Computed values

According to r2SCAN+rVV10, the (10-1) surface of MoZn3In8Sn4Sb15Se in Cm has a surface energy γ of 0.56 J/m2.

At the DD-r2SCANH with spin-orbit coupling level, Zr6O11 in Pmm2 shows a computed bandgap energy of 1.47 eV.

According to r2SCAN+rVV10, LiMgMnIn12Ga2As16 in Fmm2 (remark: the magnetic order is undecided) has a magnetization M of 0.12 Bohr magnetons per atom.

According to learned potential, on a structure that it relaxed and DFT didn't, Ba3In2As4 (100) in C2/c has a MLIP adsorption energy of O (MLIP-relaxed structure, no DFT relaxation) of -0.02 eV, a MLIP adsorption energy of S (MLIP-relaxed structure, no DFT relaxation) of -1.15 eV and a ΔE_O* − ΔE_S* (ML potential, geometry relaxed by the same potential and not by DFT) of 1.13 eV.

According to HSE06, Sr3As2O6 in R-3m has a computed minimum direct energy gap of 4.57 eV and a computed Eg^SOC of 4.36 eV.

According to HSE06, BaSc2O4 in C2/c has a computed minimum direct energy gap of 5.60 eV.

At the r2SCAN level, K2Li4Au3 in I4/mmm shows a mean atomic volume of 24.2 Å³ per atom.

At the r2SCAN+rVV10 level, Hf15Ti4C16As4 in R-3m shows a formation energy of -1.06 eV per atom.

At the r2SCAN+rVV10 level, ordered Li2Hg0.25Cd0.75S2 in Cmm2 shows a computed bandgap energy of 2.13 eV.

At the r2SCAN+rVV10 level, SnSbSe2I in P321 shows a density of 5.53 g/cm³, an energy above the convex hull of competing phases of 57 meV per atom and an energy of cohesion of 2.98 eV per atom.

According to r2SCAN, Na2Ca(O2)2 in C2/c has a formation energy of -1.57 eV per atom.

At the r2SCAN+rVV10 level, aluminum tantalate in C2/m shows a formation energy of -3.25 eV per atom.

At the r2SCAN level, HfCd in P4/nmm shows a mean atomic volume of 21.3 Å³ per atom.

At the r2SCAN level, YCu8 in Immm shows a density of 8.16 g/cm³, an energy above the convex hull of competing phases of 9 meV per atom, an energy of cohesion of 4.04 eV per atom and an electronic density of states at the Fermi level N(EF) of 0.42 per eV per atom.

At the r2SCAN level, HgIn2GeN4 in I-42m shows a density of 7.99 g/cm³, an energy above the convex hull of competing phases of 181 meV per atom and an energy of cohesion of 3.46 eV per atom.

According to r2SCAN+D4, GeTa2MoO7(AsO4)2 in P2/c has a computed bandgap energy of 1.50 eV.